{"formula": "Ge at the Ir(111)/TiN(111) coincidence interface with Ti-terminated TiN", "case": "energetically preferred site, 1.02 nm² of interface per solute atom, 16:13 surface cells matched at 13.9°, mismatch strain of 0.8% and 0.8% taken up by TiN", "xc": "r2SCAN", "remark": "an idealized interface, with no sites tried inside the TiN", "shortest Ge-Ir distance from the solute [Å]": 2.69, "Bader charge of the Ge solute [e]": 0.64, "Hirshfeld magnetic moment of the Ge solute [μB]": 0.00, "Voronoi volume of the Ge solute [Å³]": 14.6}